Simulation summary

| formula | symmetry | system | functional | remark | result |
|---|---|---|---|---|---|
| LuYCl3F3 | Fmm2 | - | r2SCAN meta-GGA | - | mean electron mass 0.82 m_e |
| Hf2ZnSi | P21/m | (010) surface, 9.2 Å film | DFT (PBEsol) | - | density of states within about 0.2 eV of the Fermi level 0.852 states/eV per atom |
| Sn2GaZr5 | I4/mcm | (100) slab, 11.1 Å thick | BLYP | - | density of states within about 0.2 eV of the Fermi level 1.089 states/eV per atom |
| Sn4HfS9Se | Cm | two-dimensional (2D) nanosheet, 1-layer | r2SCAN+D3(BJ) | - | mean electron mass 0.83 m_e |
| Be3CdZn3S7 | R3m | neutral Be vacancy (site 1 of 3), 42-atom cell | HSE06 hybrid DFT | - | calculated widest gap near the Fermi level 2.719 eV; calculated gap between filled and empty levels 0.000 eV; net spin moment of the cell 2 μB; largest spin moment on one atom 0.315 μB |
| V2Ta3C5 | I4/mmm | (110) slab, 8.7 Å thick | optPBE-vdW | - | work function 3.99 eV |
| ThLa2CaN4 | I4/mmm | (100) slab, 12.8 Å thick | r2SCAN+D4 | - | electron affinity 1.69 eV |
| PtTiSO3 | Cm | - | DFT (PBEsol) | doubtful: the cell and its end members may not have kept one structure | energy of mixing from TiPtO4 and TiPtS4 in the I41md structure 116.7 meV/atom |
| D019 trinickel aluminide | - | neutral aluminum vacancy defect (VAl), calculated in a cell of 24 atoms | PBEsol+DMFT | - | largest lasting moment of a d shell in the paramagnet 0.207 μB; largest instantaneous moment of a d shell 1.014 μB |
| GaNbZr | I4/mmm | - | r2SCAN meta-GGA | - | density of states within about 0.2 eV of the Fermi level 0.803 states/eV per atom |
| MoNb2HfC4 | C2/m | - | DFT-LDA | - | calculated band gap 0.00 eV |
| MoTi3C3 | Cmcm | (001) slab, 10.7 Å thick | r2SCAN+SOC | - | density of states within about 0.2 eV of the Fermi level 0.303 states/eV per atom |